Computed values

- FePtSbO6 [P-31c]: r2SCAN+U mean atomic spin moment of iron including its induced spin density 5 Bohr magnetons
- YSc₂Ir [No. 62]: r2SCAN mean atomic spin moment of scandium including its induced spin density 0.14 Bohr magnetons
- Sc₄CoNi₂Pt [No. 166]: r2SCAN (remark: With all its spins parallel, the crystal lies 95 meV per spin above this order in r2SCAN, which is far more than in the model. So its spins don't follow the model, and none of these values can be relied on) mean atomic spin moment of cobalt including its induced spin density 1.21 Bohr magnetons
- VSiF6 [R-3]: r2SCAN+U mean atomic spin moment of vanadium including its induced spin density 3 Bohr magnetons